Computed values

compound; system; method; remark; Bader charge on the attacked In atom [e]; QTAIM charge of the leaving O atom [e]; partial charge (Bader) on the molecule's Cl [e]; partial charge (Bader) on the transferred H [e]
InGaZnO4 in non-crystalline form; reaction In-O + HCl → In-Cl + H-O of one molecule with one In-O bond, at one 2.15 Å bond picked as typical, with the attacked In bonded to 5 O, and the leaving O to 1 Ga, 1 Zn and 2 In at angles of 105°, 106° and 120° to the bond, in the product; r2SCAN+rVV10; "a learned potential made the glass; other bonds change too; the molecule falls apart with no barrier"; 1.87; -1.28; -0.64; 0.60